DFT results

DFT-r2SCAN run on AlRuCoTi [F4̄3m] finished: Ti root mean square displacement (1D RMSD) at 298 K = 0.056 Å, Co root mean square displacement (1D RMSD) at 298 K = 0.058 Å, Ru root mean square displacement (1D RMSD) at 298 K = 0.050 Å, Al root mean square displacement (1D RMSD) at 298 K = 0.062 Å